{"compound": "amorphous Ga2O3", "system": "Ga atom (bonded to 5 O; to 4 O without the defect; 2.57 Å from the defect) at interstitial H (charge -1; as H on metal; nearest metals Ga at 1.6 Å, Ga at 2.5 Å, Ga at 2.6 Å, Ga at 2.8 Å and Ga at 3.7 Å)", "method": "r2SCAN", "remark": "not checked against measurements; a learned potential made the glass; usually not the lowest form at this charge; includes a lasting rearrangement of the glass; without the cell's charged background, about 0.2 eV higher per unit of positive charge; with the core hole its sign may differ", "initial-state ΔBE(Ga 1s) vs. the Ga mean in the defect-free film [eV]": 0.07, "Ga 1s binding energy shift in the initial-state approximation, relative to the same atom without the defect [eV]": -0.25}
{"compound": "amorphous HfO2 with a surface OH density of 6.7 nm⁻²", "system": "band of the bend of OH bonded to two Hf (the 4th highest in wavenumber of 5 such; 2 modes per cell), cell covering 1.2 square nanometres", "method": "PBEsol", "remark": "not checked against measurements; one small patch, and a learned potential made the glass; rough, from few k-points", "IR intensity per cell summed over both in-plane directions [km/mol]": 300}
{"compound": "Cu(hfac)2 adsorbed on Al-terminated θ-CuAl2(001) precovered with 2.7 C2H5 per nm²", "system": "1.83 nm² cell, hfac: hexafluoroacetylacetonate", "method": "rev-vdW-DF2", "remark": "the surface itself rearranges; it may split as it lands", "shortest Cu(adsorbate)–Cu(surface) bond length [Å]": 2.40, "closest Cu(ads)–Al(surf) contact [Å]": 2.56, "closest O(ads)–Al(surf) contact [Å]": 1.78, "closest C(ads)–Al(surf) contact [Å]": 2.15, "closest F(ads)–Al(surf) contact [Å]": 2.26, "max. Cu-O bond length (adsorbate) [Å]": 2.12}
{"compound": "TiN(111), with a full layer of O in the places of the next N, and H on one O in three, carrying the product of Mo(CO)6 → Mo(CO)5* + CO", "system": "reaction Mo(CO)5* + H2 → Mo(CO)4(H2)* + CO, cell footprint 0.93 nm²", "method": "optB88-vdW//r²SCAN+rVV10", "remark": "not checked against measurements; the precursor's own reaction is doubtful", "reaction energy from the separated reactants to the adsorbed products [eV]": 0.75, "reaction energy including product desorption, relative to the separated reactants [eV]": 1.09, "desorption energy of the gaseous by-product [eV]": 0.34}
{"compound": "interstitial O atom beneath the Al(111) surface", "system": "2.0 O/nm², most stable site at depth ≤ 2.15 Å", "method": "rev-vdW-DF2", "O z-coordinate relative to the top atoms of the clean slab (positive towards vacuum) [Å]": -1.66, "d_min(O–Al) [Å]": 1.90, "net Bader charge of O [e]": -1.84}
{"compound": "missing oxygen atom in amorphous In-Ga-Zn oxide with In, Ga and Zn in the atomic ratio 5:1:3", "system": "168-atom supercell, sample 6", "method": "DD-PBE0", "remark": "a learned potential made the glass; not checked against measurements", "(+2/0) charge transition level below the conduction band minimum, between the most stable site of each charge state [eV]": -0.30}
{"compound": "surface-bound Nb(CO) on silicon-terminated NbSi2(10-12)", "method": "r²SCAN+rVV10//rev-vdW-DF2", "remark": "the same calculation in rev-vdW-DF2 missed its lab check; the surface itself rearranges", "formation energy ΔE_f with respect to solid niobium and gaseous CH4, H2O and H2 [eV]": 1.24}
{"compound": "gas-phase reaction Si(OH)(OtBu)3 → Si(OtBu)3 + OH", "method": "a collision-limit estimate on PBE0-D3(BJ)", "remark": "not checked against measurements", "upper-bound log10 k(p→∞) at 200 °C, with k in s⁻¹": -42.2, "upper-bound log10 k(p→∞) at 300 °C, with k in s⁻¹": -31.6, "upper-bound log10 k(p→∞) at 400 °C, with k in s⁻¹": -24.2}
{"compound": "ion-pair production in the gas phase (e + GeH2(OH2) → GeH(OH2)⁺ + H⁻ + e)", "method": "PBE0-D3(BJ)//ωB97X-D3(BJ)", "remark": "not checked against measurements", "thermodynamic threshold (T = 0 K) [eV]": 8.79}
{"compound": "the gas-phase dissociative electron attachment e⁻ + V(vinyl)Cl3 → V(vinyl)Cl2⁻ (rearranged) + Cl", "method": "CCSD(T)//ωB97X-D3(BJ)", "remark": "not checked against measurements; a large triples correction", "thermodynamic threshold (T = 0 K) [eV]": 1.25}
{"compound": "aluminum–lanthanum neutral-atom pair in isolation", "system": "lowest electronic state found, head-on collision, vs. center-of-mass energy", "method": "scalar-relativistic r²SCAN", "remark": "not checked against measurements", "turning-point distance for a collision energy of 300 eV [Å]": 0.794, "turning-point distance for a collision energy of 1000 eV [Å]": 0.551, "turning-point distance for a collision energy of 3000 eV [Å]": 0.3714}
{"compound": "dissociative ionization of gaseous SiH2(NiPr2) into SiH(NiPr2) + H⁺ + 2 e⁻ by electron impact", "method": "CCSD(T)//ωB97X-D3(BJ)", "remark": "not checked against measurements", "thermodynamic threshold (T = 0 K) [eV]": 15.69}
{"compound": "Zn/Zr co-substituted wurtzite AlN with cation-site fractions of 16.7% Zn and 16.7% Zr", "system": "(0001) thin film under -3% biaxial strain, one quasirandom Al32Zn8Zr8N48 supercell", "method": "r2SCAN", "remark": "the same calculation in r2SCAN+rVV10 missed its lab check", "ε_∞ perpendicular to c": 5.22, "electronic contribution-only relative permittivity ε_∞,33, 3 ∥ c": 5.44}
{"compound": "tBuNHNH2 adsorbed on hydroxylated α-Al2O3(0001), with 15.3 bridging OH per nm²", "system": "coverage 0.73 per nm², intact", "method": "HSE06-D3//r²SCAN+rVV10", "remark": "not checked against measurements", "E_ads (negative for stable adsorption) [eV]": -0.93}
{"compound": "polar orthorhombic (Pca21) ZrO2 with Sc on 6.25% of the cation sites and compensating vacancies on 1.56% of the O sites", "system": "(001) thin film, in-plane biaxial strain -1%, one Zr30Sc2O63 quasirandom supercell, homogeneous ferroelectric switching along the polar/spacer layer-exchange path", "method": "LDA", "remark": "the same calculation in r2SCAN+rVV10 missed its lab check; real films switch at far lower fields", "forward intrinsic coercive field (maximum-slope estimate from the switching path) [MV/cm]": 8.7, "E_c (intrinsic, max. path slope, backward) [MV/cm]": 7.3}
{"compound": "gaseous BHEt2⁺", "system": "doublet, cation of: diethylborane", "method": "ωB97X-D3(BJ)", "ZPE [eV]": 3.786}
{"compound": "bare a-InGaZnO4", "system": "Zr atom (bonded to 3 N and 5 C, and to O of the surface) of intact adsorbed ZrCp(NMe2)3, adsorbate coverage of 0.86 per nm²", "method": "r²SCAN ΔSCF on r²SCAN+rVV10 geometries", "remark": "not checked against measurements; one small patch, and a learned potential made the glass; at best metastable, as a reacted form is lower; less sure for a transition metal in a compound", "core-level Zr 3d5/2 binding-energy shift (relative to Zr bonded to 3 N and 5 C in gaseous ZrCp(NMe2)3) [eV]": 1.38, "initial-state part of the Zr 3d5/2 shift (relative to Zr bonded to 3 N and 5 C in gaseous ZrCp(NMe2)3) [eV]": 2.34, "final-state (screening) part of the Zr 3d5/2 shift (relative to Zr bonded to 3 N and 5 C in gaseous ZrCp(NMe2)3) [eV]": -0.96}
{"compound": "5-layer stack of MoS2 in AbA BcB CaC AcA CbC stacking", "system": "stacking sequence read from the bottom up, capital letters denote anions", "method": "rev-vdW-DF2 with spin-orbit coupling", "remark": "not checked against measurements", "mean electrostatic potential at the atomic positions in layer 2 referenced to that in layer 1 (bottom layer counted first) [mV]": -52.8, "mean electrostatic potential at the atomic positions in layer 3 referenced to that in layer 2 (bottom layer counted first) [mV]": -63.1, "mean electrostatic potential at the atomic positions in layer 4 referenced to that in layer 3 (bottom layer counted first) [mV]": -1.4, "mean electrostatic potential at the atomic positions in layer 5 referenced to that in layer 4 (bottom layer counted first) [mV]": -69.7}
{"compound": "perovskite LaScO3", "system": "stress-free, space group Pnma, pseudocubic axes a ≤ b ≤ c", "method": "PBEsol", "remark": "the same calculation in r2SCAN+rVV10 missed its lab check", "ω_soft (E ∥ a) [1/cm]": 134, "soft-mode wavenumber along b [1/cm]": 156, "soft-mode frequency ω_s in the c direction [1/cm]": 156, "soft-mode dielectric strength normalised to the sum over all polar phonons (E ∥ a)": 0.60, "proportion of the ionic dielectric response along b arising from the soft phonon": 0.29, "ratio of the soft-mode dielectric strength to the ionic permittivity along c": 0.29}
{"compound": "bond-breaking step that turns adsorbed CH3CNCH3 into adsorbed CH3NCCH2 plus hydrogen adatom on Al/Ni-terminated NiAl(110)", "method": "harmonic transition-state theory on RPBE//rev-vdW-DF2", "200 °C forward rate constant, log10(k/s⁻¹)": 0.3, "300 °C forward rate constant, log10(k/s⁻¹)": 2.4, "400 °C forward rate constant, log10(k/s⁻¹)": 3.9, "log10 of the backward rate constant in site⁻¹ s⁻¹ at 300 °C and unit coverages": 5.1}
{"compound": "the gas-phase dissociative electron attachment e⁻ + NbO(OH)3 → NbO(OH)2⁻ + OH", "method": "CCSD(T)//ωB97X-D3(BJ)", "remark": "not checked against measurements", "thermodynamic threshold (T = 0 K) [eV]": 4.07}
{"compound": "clean molybdenum (110) surface", "system": "reaction [C4H7O]* + Ru(tmm)(CO)3 → [C4H7O]Ru(tmm)(CO)2* + CO (Ru(tmm)(CO)3 = tricarbonyl(trimethylenemethane)ruthenium) at a full inhibitor layer of butanal (bound by butanal → C4H7O* + ½ H2; 5.9 per nm²), less one molecule per cell,, 1.54 nm² periodic slab, gas held at 10 Pa", "method": "transition-state theory on optB88-vdW//r²SCAN+rVV10", "remark": "not checked against measurements; from a constrained structure, not a true saddle; the final products' energy is unknown; with estimated vibrations", "log10 of the net turnover frequency in s⁻¹ at 150 °C, neglecting competing reactions": -27.3, "log10 of the net turnover frequency in s⁻¹ at 250 °C, neglecting competing reactions": -22.7, "log10 of the net turnover frequency in s⁻¹ at 350 °C, neglecting competing reactions": -19.5}
{"compound": "(2,4-dimethylpentadienyl)(ethylcyclopentadienyl)ruthenium adsorbed on Si(100)-(2×1), with one Cl on each dimer atom", "system": "coverage 0.85 per nm², intact", "method": "r²SCAN+rVV10", "remark": "not checked against measurements; the gap nearly closes, so it's sensitive to the cell and method", "E_ads (negative for stable adsorption) [eV]": -0.64}
{"compound": "the aqueous oxidation of the Ge-Si bond of GeH2(SiH3)-SiH3 (a cluster model of SiGe) by HOCl", "system": "3 further explicit waters, etchant at 1 mol/L, one-step oxidation", "method": "B3LYP-D4/C-PCM", "remark": "this method missed its lab check; ωB97M-V's barriers for Ge and SiGe are far above those from measured etch rates", "free energy difference at 25 °C between the two points that fix the ωB97M-V barrier (upper minus lower) [kJ/mol]": 91.3}
{"compound": "bare NiSi(010), in the setting Pnma, whose b is the shortest axis", "system": "tricarbonyl(trimethylenemethane)ruthenium adsorbed on a full inhibitor layer of aniline (bound by aniline → C6H6N* + H*; 2.7 per nm²), 1.13 nm² cell, gas at 10 Pa", "method": "transition-state theory on r²SCAN+rVV10", "remark": "not checked against measurements; the slab has a lower form; with estimated vibrations", "log10 θ_mol,eq (fractional, non-reactive) at 250 °C": -6.8}
{"compound": "H2O on clean Ir(111)", "system": "intact molecule, surface coverage 0.98 nm^-2", "method": "r²SCAN+rVV10", "shortest bond length between an O atom of the adsorbate and an Ir atom of the surface [Å]": 2.26, "largest-magnitude change in O-H bond length on adsorption (signed) [Å]": 0.010}
{"compound": "sublimation Al2(NHtBu)2Cl4(s) → Al2(NHtBu)2Cl4(g)", "system": "molecular crystal, space group P21/c, Z = 2 in the primitive cell, hypothetical structure based on the Ga analogue", "method": "rev-vdW-DF2", "remark": "this method missed its lab check on differences between like compounds; this functional's sublimation energies depend on the pseudopotentials", "static sublimation energy without vibrational contributions [kJ/mol]": 121.3, "ΔH_sub(298 K) [kJ/mol]": 117.4, "cohesive energy of the crystal relative to unrelaxed molecules [kJ/mol]": 125.5, "single-molecule energy change on optimisation in vacuo from the solid-state geometry [kJ/mol]": -4.2}
{"compound": "HfRh3", "space_group": "Pm-3m", "system": "r2SCAN structure", "method": "r²SCAN with spin–orbit coupling", "average Fermi velocity [×10⁵ m/s]": 5.59}
{"compound": "gaseous SiMe3(NH2)", "system": "name: aminotrimethylsilane", "method": "binary-encounter-Bethe (BEB) theory on Hartree-Fock orbitals with an ωB97M-V threshold", "remark": "not checked against measurements", "electron-impact TICS at 70 eV [Å²]": 14.5, "electron-impact TICS at 100 eV [Å²]": 14.1, "electron-impact TICS at 200 eV [Å²]": 11.0, "electron-impact TICS at 500 eV [Å²]": 6.40, "electron-impact TICS at 1000 eV [Å²]": 3.86}
{"compound": "dissociation of adsorbed RuH(PF3)4 into adsorbed Ru(PF3)4 and H on Ru(0001)", "method": "harmonic transition-state theory on optB88-vdW//rev-vdW-DF2", "remark": "the same calculation in rev-vdW-DF2 missed its lab check on barriers; a bond is so stretched that an adsorbate may be little more than its pieces; the barrier may be too low, as DFT didn't follow the whole path", "200 °C forward rate constant, log10(k/s⁻¹)": 7.9, "300 °C forward rate constant, log10(k/s⁻¹)": 8.7, "400 °C forward rate constant, log10(k/s⁻¹)": 9.4}
{"compound": "the gas-phase reaction Fe(CO)4(OH2) → Fe(CO)3(OH2) + CO", "method": "a collision-limit estimate on ωB97M-V//PBE0-D3(BJ)", "remark": "not checked against measurements; unsure, as CCSD(T) disagrees; a ground state's spin is unsure", "upper-bound log10 k(p→∞) at 200 °C, with k in s⁻¹": 10.3, "upper-bound log10 k(p→∞) at 300 °C, with k in s⁻¹": 11.9, "upper-bound log10 k(p→∞) at 400 °C, with k in s⁻¹": 13.0}
{"compound": "amorphous indium gallium zinc oxide with an atomic ratio of In:Ga:Zn = 1:3:2", "system": "O atom (bonded to 1 In and 2 Ga; 2.86 Å from the defect) at an O vacancy (charge +2; the missing O was bonded to 2 In, 1 Ga and 1 Zn; nearest metals Ga at 2.1 Å, In at 2.3 Å, Zn at 2.5 Å, In at 2.7 Å and Ga at 3.6 Å)", "method": "LAK on r²SCAN geometries", "remark": "such values missed their lab check; a learned potential made the glass; includes a lasting rearrangement of the glass", "C_Q(¹⁷O) [MHz]": 4.49}